Simulation summary

| compound | system | theory | remark | NQCC C_Q for ²H [MHz] | electric-field-gradient (EFG) asymmetry η |
|---|---|---|---|---|---|
| amorphous In-Ga oxide (In:Ga = 1:2) | H atom (neighbours In at 1.77 Å (which has 4 O), Ga at 1.94 Å (4 O); nearest O at 2.34 and 2.50 Å) at interstitial H (charge -1; as H on metal; nearest metals In at 1.8 Å, Ga at 1.9 Å, Ga at 3.2 Å, In at 3.3 Å and Ga at 3.7 Å) | HSE06 on r2SCAN geometries | such values missed their lab check, which had only other elements; a learned potential made the glass; usually not the lowest form at this charge | 0.078 | 0.07 |